Computed values

La3Ni4Ga2 intermetallic (C2/m) by DFT-PBEsol -> density of states within about 0.2 eV of the Fermi level 0.787 states/eV per atom
titanium platinum cobalt germanide TiPt2CoGe2 (P-6m2) by MS1 -> density of states within about 0.2 eV of the Fermi level 0.546 states/eV per atom, spin polarisation near the Fermi level 5.58 %, largest spin moment on one atom 1.605 μB
vanadium chromium oxide VCrO2 (R-3m), in the VMoO2 lattice by DFT-r2SCAN -> density of states within about 0.2 eV of the Fermi level 0.575 states/eV per atom, mean Fermi velocity 3.894 10⁵ m/s, spin polarisation near the Fermi level 35.03 %, largest spin moment on one atom 3.186 μB
TaVMo intermetallic (Imma) by r²SCAN+SOC -> density of states within about 0.2 eV of the Fermi level 0.458 states/eV per atom